| formula | space group | case | functional | remark | result |
|---|---|---|---|---|---|
| B2 AuZn | Pm-3m, no. 221 | - | r2SCAN | - | density of states within about 0.2 eV of the Fermi level 0.227 states/eV per atom |
| HfCoSi | F-43m, no. 216 | -1.5% biaxial strain in the (110) plane | PBEsol | - | density of states within about 0.2 eV of the Fermi level 1.484 states/eV per atom; mean Fermi velocity 1.689 10⁵ m/s; spin polarisation near the Fermi level -20.43 %; largest spin moment on one atom 0.368 μB; energy relative to the unstrained cell 5.224 meV/atom; mean in-plane stress, positive in tension -3.518 GPa |
| In4PAs2Sb | Pm, no. 6 | - | MACE-MPA-0 (machine-learned potential) | - | shear modulus (Hill average) 19.83 GPa; Young's modulus (Hill average) 52.61 GPa |
| CdHg3STe3 | Pmm2, no. 25 | +0.75% uniaxial strain along [100] | PBE | - | volume 34.2 Å³ per atom |
| Mn3Fe3Sn2 | P-6m2, no. 187 | - | PET-OMat-S (machine-learned potential) | without LO-TO splitting | highest zone-center phonon 259 cm⁻¹ |
| CoCu | P63/mmc, no. 194 | +1.5% biaxial strain in the (0001) plane | AM05 | - | density of states within about 0.2 eV of the Fermi level 1.044 states/eV per atom; mean Fermi velocity 3.026 10⁵ m/s; spin polarisation near the Fermi level -66.85 %; largest spin moment on one atom 1.533 μB |
| Sc2InGaO6 | P-3m1, no. 164 | - | PBE | - | theoretical smallest direct gap 2.031 eV |
| HfVN2 | P4/mmm, no. 123 | spins alternating (110) planes | PBEsol | - | volume 10.2 Å³ per atom |
| Ge2BiSbTe5 | R3m, no. 160 | - | rev-vdW-DF2 | - | volume 31.3 Å³ per atom |
| Ga4PAs2Sb | Cm, no. 8 | - | PBEsol | - | lattice constant a 13.41 Å; lattice constant b 4.045 Å; lattice constant c 7.005 Å; density 5.161 g/cm³; mean distance to the nearest neighbour 2.428 Å; β of the conventional cell 100.1 ° |
| YRu3SnSi | P-6m2, no. 187 | - | r2SCAN | doubtful: it includes the strain energy of another functional's geometry | formation energy -0.37 eV per atom |
| Sc2AlN3 | C2/c, no. 15 | +1.5% biaxial strain in the (100) plane | PBEsol | - | volume 10.5 Å³ per atom |
| Sc4AlN5 | R-3m, no. 166 | - | PBEsol | doubtful: the gap is so narrow that the bands may be crossed or inverted | theoretical band gap 0.04 eV |
| Pb3C2Ge | I-4m2, no. 119 | - | PBEsol | doubtful | density of states within about 0.2 eV of the Fermi level 0.240 states/eV per atom |
| Cs2SrV4O12 | P4/mmm, no. 123 | -3% uniaxial strain along [001] | AM05 | - | hole mass (harmonic mean over directions) 2.389 m_e |
| In2GaSb3N6 | Cm, no. 8 | - | PET-MAD-S 1.6 (machine-learned potential) | - | formation energy 0.22 eV per atom |
| PbMgBr2I2 | Pmm2, no. 25 | - | PBE+D3(BJ) | - | density 4.539 g/cm³; mean distance to the nearest neighbour 2.793 Å; lattice constant a 4.336 Å; lattice constant b 4.628 Å; lattice constant c 11.76 Å; mean distance from the Pb site to its 4 nearest neighbours 2.993 Å |
| Sr3MnRhO6 | C2/c, no. 15 | - | PBE+U | - | volume 13.9 Å³ per atom |
| CaRuO3 (calcium ruthenium trioxide) | Cmcm, no. 63 | - | PBEsol | - | formation energy -1.93 eV per atom |
| Ge5C3 | P-43m, no. 215 | +2% uniaxial strain along [001] | LDA | - | energy relative to the unstrained cell 3.666 meV/atom; uniaxial stress, positive in tension 4.407 GPa |
| Sc3BSn | Pm-3m | +1% uniaxial strain along [111] | HSE06 | doubtful: the step to a band edge, which was taken from another method's bands, may not hold here | theoretical band gap 0.00 eV |
| Rb4WS4 | P-43m, no. 215 | - | PET-OMat-S (machine-learned potential) | - | bulk modulus 10 GPa |
| CdMn3Te4 | P-3m1, no. 164 | at 3 GPa | PBE | - | volume 23.6 Å³ per atom |
| Ta2Nb3As5 | C2/m, no. 12 | - | MACE-MPA-0 (machine-learned potential) | - | volume 18.6 Å³ per atom |
| WMo2N3 | C2/m | C2/m order with 33% unlike pairs | PET-MAD-S 1.6 (machine-learned potential) | - | volume 10.0 Å³ per atom |
| ScAlN2 | P4/mmm | - | r2SCAN | - | theoretical smallest direct gap 1.130 eV |
| RuMoN2 | P-3m1, no. 164 | - | MACE-MPA-0 (machine-learned potential) | without LO-TO splitting | highest zone-center phonon 473 cm⁻¹ |
| LiCuZrS3 | Cmcm | - | PBEsol | - | theoretical band gap 0.44 eV |
| SrCdSi3 | I4mm | - | PET-MAD-S 1.6 (machine-learned potential) | - | volume 21.1 Å³ per atom |
| SnSi2 | I4/mmm, no. 139 | - | PET-OMAD-S (machine-learned potential) | - | volume 18.8 Å³ per atom |
| TaOS | Cmmm, no. 65 | at 6 GPa | PET-OMat-S (machine-learned potential) | - | volume 15.1 Å³ per atom |
| Cr2MoN3 | P-62c | - | SevenNet-l3i5 (machine-learned potential) | - | bulk modulus 347 GPa |